Simulation summary

We ran HSE on Rb2PtS2 (space group Immm) and found that its calculated minimum vertical band gap is 3.026 eV.
We ran PET-MAD-S 1.6 (machine-learned potential) on K2Li2SSe (space group P4mm, No. 99) and found that its lowest zone-center optical phonon frequency (negative if imaginary) is 98.99 cm-1.
We ran B3PW91 on BaSeBr (space group Immm, No. 71) (uniaxial strain ε = -4.5% along [010]) and found that its calculated minimum vertical band gap is 3.120 eV.
When Zn4VPN6 (space group Cm) is calculated with mBJ, the calculated minimum vertical band gap is 2.138 eV.
We ran r²SCAN on Ta3Mo5 (space group Fmmm, No. 69) and found that its ΔE_f is -0.11 eV atom⁻¹.
We ran r²SCAN+D3(BJ)-ATM on Ti2Rh (space group I4/mmm, No. 139) (ε_biax = +1% in the (100) plane, all other strains zero) and found that its calculated band gap is 0.00 eV. Experimentally, unstrained Ti2Rh (phase not stated) has a band gap of 0 eV (a metal, no gap).
When CsRb3K2As2 (space group P3m1, No. 156) (uniaxial strain ε = +2% along [0001]) is calculated with HSE, the calculated minimum vertical band gap is 0.630 eV.
When Al2Ga2SnSb2Te (space group C2, No. 5) is calculated with PBEsol+D3(BJ), the ΔE_f is -0.05 eV atom⁻¹.